clean Ir(111), surface Ir atom (bonded to 9 Ir, and to C of the adsorbate; 0.2 Å above the adsorbate-free surface's top heavy atom) beside reacted HCHO (split into CHO (on Ir) and H (on Ir)), surface concentration Γ = 0.98 nm⁻²; PBEsol ΔSCF on r2SCAN+rVV10 geometries (remark: other products may be lower); Ir 4f7/2 core-level binding energy relative to EF (calibrated against one experimental peak): 60.66 eV; EB(Ir 4f7/2) − EB(substrate Ir 4f7/2): -0.15 eV
bare Ru(0001), reaction Hf(NMe2)4 → Hf(NMe2)3* + NMe2* (Hf(NMe2)4 = tetrakis(dimethylamido)hafnium) at a full inhibitor layer of 3-hexyne (bound by hexyne → C6H9* + ½ H2; 3.2 per nm²), less one molecule per cell,, 1.57 nm² cell, gas at 10 Pa; transition-state theory on optB88-vdW//r2SCAN+rVV10 (remark: not checked against measurements; from a constrained structure, not a true saddle; with estimated vibrations); decadic logarithm of the rate coefficient in s⁻¹ for reaction out of the adsorbed state at 250 °C: -11.7
OH-terminated amorphous SiO2 (4.1 OH/nm²), reaction O-Si(nPr)Cl2* + H2O → O-Si(nPr)Cl(OH)* + HCl (co-reactant's ligand exchange; following O-H* + Si(nPr)Cl3 → O-Si(nPr)Cl2* + HCl; the grafted Si is bonded to one O of the surface), 1.45 nm² supercell; HSE06-D3(BJ)//r2SCAN+rVV10 (remark: r2SCAN+rVV10 missed its lab check on barriers; a lower path may exist; one patch of a glass that a learned potential made); transition-state energy relative to the adsorbed state: 0.86 eV; relative energy of the transition state (zero = separated reactants): 0.33 eV; activation energy of the reverse reaction starting from the adsorbed products: 0.68 eV
Si-I, yttrium at an interstitial site (Y_i), spin state with total moment 0 μB for defect charge +3 and 1 μB for defect charge +2; DD-r2SCAN (remark: such values missed their lab check); Franck–Condon energy EFC in final charge state +3, from the ground-state geometry of initial charge state +2: 0.07 eV; Huang–Rhys factor in charge state +3, starting from the geometry of charge state +2: 2.4; effective phonon energy ħΩ in charge state +3, along the +3/+2 configuration coordinate: 30 meV; Franck–Condon energy EFC in final charge state +2, from the ground-state geometry of initial charge state +3: 0.07 eV; Huang–Rhys factor in charge state +2, starting from the geometry of charge state +3: 2.2; effective phonon energy ħΩ in charge state +2, along the +3/+2 configuration coordinate: 30 meV
clean Cu(111), reaction EtOH → OEt* + H* (by O-H scission; EtOH = ethanol), lateral cell area 0.88 nm², under 10 Pa of gas; transition-state theory on rev-vdW-DF2//r2SCAN+rVV10 (remark: this method missed its lab check on sticking probabilities; assumes that the H is carried off); log₁₀ of the net reaction rate per surface site (s⁻¹) at 150 °C, side reactions ignored: -5.8; log₁₀ of the net reaction rate per surface site (s⁻¹) at 250 °C, side reactions ignored: -4.4; log₁₀ of the net reaction rate per surface site (s⁻¹) at 350 °C, side reactions ignored: -3.5; log₁₀ of the net reaction rate per surface site (s⁻¹) at 450 °C, side reactions ignored: -2.8
the gas-phase reaction SbCl2(NH2) → SbCl2 + NH2; a collision-limit estimate on ωB97M(2)//PBE0-D3(BJ) (remark: not checked against measurements); log10(k∞,max/s⁻¹) at 200 °C: -14.1; log10(k∞,max/s⁻¹) at 300 °C: -8.6; log10(k∞,max/s⁻¹) at 400 °C: -4.8
clean Si0.75Ge0.25(001)-2×1, band of the Si-Ge stretch of GeH3 bonded to Si (mixed with the motion of the slab's own bonds; one mode per cell) at the reacting site after the step GeH4(g) → GeH3* + H* (at the two atoms of one dimer (bare Si and bare Si)), 2.4 nm² surface cell; rev-vdW-DF2 (remark: the product may have lower forms); harm. freq.: 404 1/cm
CF3⁻ formation via the gas-phase ion-pair process Sb(CF3) + e → CF3⁻ + Sb⁺ + e; ωB97M-V//ωB97X-D3(BJ) (remark: not checked against measurements; an atom's spin-orbit lowering may be too small); thermodynamic energy threshold E_thr at 0 K: 8.88 eV